{"formula": "ZrSeS₄", "sg": "P2/m, No. 10", "xc": "r2SCAN+D3(BJ)", "average distance from the Se site to its 6 nearest neighbors [angstrom]": 2.512}